Calculated properties

[GGA-PBE] ordered PbHf0.5Zr0.5O3 [P4/mmm]: a-axis length = 4.169 Å, c = 8.342 Å, ρ = 8.933 g/cc, mean nearest-neighbour (NN) spacing = 2.252 Å, average bond length from Zr to its 6 closest atoms = 2.090 Å